DFT results

compound, system, method, remark, "core-level Hf 4f7/2 binding energy (from the vacuum level of the adsorbate-free surface, calibrated to one measured line) [eV]"
hydroxylated m-HfO₂(1̄11) with terminal and bridging OH coverages of 2.3 and 2.3 nm⁻², "surface Hf atom (bonded to 6 O, and to F of the adsorbate; 1.9 Å below the adsorbate-free surface's top heavy atom) beside intact adsorbed HF, coverage 0.76 × 10¹⁴ cm⁻²", PBEsol ΔSCF on r2SCAN+rVV10 geometries, "its lab check passed, but had no case like this; its calibration, in a metal, may not carry over; at best metastable, as a reacted form is lower; less sure for a transition metal in a compound", 21.26